First-principles data

La4Y3ScSe8 [R-3m]; r2SCAN+rVV10; ΔHf: -2.1 eV atom⁻¹
Zr2VTe4 [C2/m]; r2SCAN+rVV10; ΔHf: -1.0 eV atom⁻¹
EuTc(PO4)2 [C2/m]; DFT (r2SCAN); ΔHf: -2.5 eV atom⁻¹
La4PtBr5 [P-1]; r2SCAN+rVV10; ΔHf: -1.8 eV atom⁻¹
Ba5Al5Si [P-6m2]; DFT (r2SCAN); ΔHf: -0.3 eV atom⁻¹
C6H9IO4 [P212121]; r2SCAN+rVV10; ΔHf: -0.4 eV atom⁻¹
K2AcBiS4 [P2/m]; r2SCAN+rVV10; ΔHf: -1.6 eV atom⁻¹
Mg2FeCo3 [R-3m]; DFT (r2SCAN); ΔHf: 0.0 eV atom⁻¹
P4ON6 [Pnnm]; DFT (r2SCAN); ΔHf: -0.7 eV atom⁻¹
Zr9S2 [I41/amd]; DFT (r2SCAN); ΔHf: -0.7 eV atom⁻¹
Ba3CaRh2O9 [C2/c]; DFT (r2SCAN); ΔHf: -2.1 eV atom⁻¹
SrErCuTe3 [Cmcm]; r2SCAN+rVV10; ΔHf: -1.4 eV atom⁻¹
La2ScAg3Sn4 [P-4m2]; DFT (r2SCAN); ΔHf: -0.5 eV atom⁻¹
RbLaCl4 [Pnma]; r2SCAN+rVV10; ΔHf: -2.7 eV atom⁻¹
Y2RuPdAl4 [Amm2]; DFT (r2SCAN); ΔHf: -0.7 eV atom⁻¹
Pd6SiAs2 [P-62m]; DFT (r2SCAN); ΔHf: -0.5 eV atom⁻¹
WO3 (tungstic oxide) [P63cm]; DFT (r2SCAN); ΔHf: -2.3 eV atom⁻¹; vs expt.: WO3 (P21/c): formation enthalpy -200 kcal/mol
K3LaY2Te6 [C2/m]; r2SCAN+rVV10; ΔHf: -1.7 eV atom⁻¹
SbOCl (antimony(III) oxychloride) [C2/m]; r2SCAN+rVV10; ΔHf: -1.3 eV atom⁻¹; vs expt.: SbOCl (monoclinic, P21/c): formation enthalpy -374 kJ/mol
ammonium pentaborate tetrahydrate (NH4B5O6(OH)4·2H2O) [Aea2]; r2SCAN+rVV10; ΔHf: -1.6 eV atom⁻¹
Ra2UZrO6 [Fm-3m]; r2SCAN+U; ΔHf: -3.5 eV atom⁻¹
BaIn3 [P63/mmc]; DFT (r2SCAN); ΔHf: -0.5 eV atom⁻¹
MgCuAu4Al2 [R-3m]; DFT (r2SCAN); ΔHf: -0.4 eV atom⁻¹
CeIrH6 [R-3m]; DFT (r2SCAN); ΔHf: -0.6 eV atom⁻¹
C16H39NaO6Si3 [R3]; r2SCAN+rVV10; ΔHf: -0.4 eV atom⁻¹
CoIrAsO6 [P-31c]; r2SCAN+U; ΔHf: -1.2 eV atom⁻¹
Cu2CoBr6 [Ibam]; r2SCAN+U+rVV10; ΔHf: -0.4 eV atom⁻¹
Y2HfIr3 [P4/mmm]; DFT (r2SCAN); ΔHf: -0.9 eV atom⁻¹
MgB12H12 (magnesium closo-dodecaborate) [Cc]; r2SCAN+rVV10; ΔHf: -0.3 eV atom⁻¹
RuBrCl2 [Ama2]; r2SCAN+rVV10; ΔHf: -0.7 eV atom⁻¹
Mg7In4 [P-6m2]; DFT (r2SCAN); ΔHf: -0.1 eV atom⁻¹
K2Sr3Br8 [C2/m]; r2SCAN+rVV10; ΔHf: -2.2 eV atom⁻¹